First-principles data

Calculations on La2PbO in R-3m (temperature: 300) with HSE06 yield a share of the heat-carrying phonons' scattering that is by four-phonon collisions at 300 K by the Boltzmann equation in HSE06 of 15.0 % and a free path beyond which half of the heat is carried at 300 K by the Boltzmann equation in HSE06 of 18.9 nm.
With r2SCAN+U, we obtain for Cu₂MgO₄ in I4₁/amd (spin-unpolarized) a bulk modulus of 84 GPa.
Calculations on MgPd2In2 in P-3m1 with optB86b-vdW yield a volume of 19 Å³ per atom.
Calculations on the (310) ordered CdTe₀.₂S₀.₈ surface in I-4 with r2SCAN+rVV10 yield a surface energy of 0.7 J/m².
Calculations on CuBS₂ in I-42d with a learned potential, quasi-harmonic to first order, on a structure that the potential relaxed and DFT didn't yield a mean linear thermal expansion at 300 K by a learned potential of 7.9 10⁻⁶/K, a mean linear thermal expansion from 300 to 1000 K by a learned potential of 9.4 10⁻⁶/K, a mean Grüneisen parameter at 300 K by a learned potential of 1.245, a thermal pressure coefficient at 300 K by a learned potential of 2.82 MPa/K, a thermal expansion along a at 300 K by a learned potential of 12.8 10⁻⁶/K and a thermal expansion along b at 300 K by a learned potential of 12.8 10⁻⁶/K.
Calculations on Cu₂HgIn₂S₅ in C2 with r2SCAN yield a net moment of 0.0 μB per atom.
Calculations on wurtzite-derived Zn₂PN₃ with r2SCAN yield a density of 5.39 g/cm³, an energy above competing phases of -202 meV/atom and a cohesive energy of 3.98 eV/atom.
With DD-RSH-CAM with spin-orbit coupling, we obtain for weberite-type Y₃TaO₇ in C222₁ a theoretical band gap of 6.5 eV.
Calculations on InAsTe₃ in P2₁/m with r2SCAN+rVV10 yield a volume of 30 Å³ per atom.
Calculations on ordered Ga₀.₅Al₀.₅Sb in R3m with G0W0@r2SCAN (with r2SCAN's spin-orbit coupling added) yield a theoretical least direct gap by G0W0 with spin-orbit coupling of 0.93 eV and a theoretical excess of the least direct gap over the band gap by G0W0 with spin-orbit coupling of 0.00 eV.
Calculations on brownmillerite-type dicalcium aluminate with r2SCAN yield a lattice thermal conductivity along a at 300 K by the Boltzmann equation in r2SCAN of 4.67 W/(m K), a lattice thermal conductivity along b at 300 K by the Boltzmann equation in r2SCAN of 5.49 W/(m K), a lattice thermal conductivity along c at 300 K by the Boltzmann equation in r2SCAN of 6.22 W/(m K), a free path beyond which half of the heat is carried at 300 K by the Boltzmann equation in r2SCAN of 30.6 nm, a mean lattice thermal conductivity with one isotope of each element at 300 K by the Boltzmann equation in r2SCAN of 5.47 W/(m K) and a share of the heat-carrying phonons' scattering that is by four-phonon collisions at 300 K by the Boltzmann equation in r2SCAN of 11.0 %.
With r2SCAN, we obtain for CaFe2O4-type BaGd₂O₄ (remark: without scattering by spins) a lattice thermal conductivity along a at 300 K by the Boltzmann equation in r2SCAN of 3.36 W/(m K), a lattice thermal conductivity along b at 300 K by the Boltzmann equation in r2SCAN of 7.15 W/(m K), a lattice thermal conductivity along c at 300 K by the Boltzmann equation in r2SCAN of 2.99 W/(m K), a mean lattice thermal conductivity with one isotope of each element at 300 K by the Boltzmann equation in r2SCAN of 4.54 W/(m K) and a lattice thermal conductivity in its best direction at 300 K by the Boltzmann equation in r2SCAN of 7.15 W/(m K).